Computed values

Crystal, Space group, Case, Method, Result
trigonal BaCa2RuFe2O9, P3m1, -, PBEsol+U, computed energy gap 0.00 eV
Zn3Al, R-3m, "(11-20) surface, 5.6 Å film", r²SCAN, electronic density of states near the Fermi level (within about 0.2 eV) 0.319 states/eV per atom
CsCl-type TiRu, -, "Ag dopant on a Ti site, 1 in 16", HISS, electronic density of states near the Fermi level (within about 0.4 eV) 0.246 states/eV per atom
monoclinic Sr2NbN3, C2/c, "Hf dopant on a Nb site, 1 in 4", HSE06, cell length a 6.035 Å; lattice parameter b 11.25 Å; lattice parameter c 12.65 Å; mean dopant–neighbour distance over the 4 closest atoms 2.038 Å; change in average atomic volume 1.387 %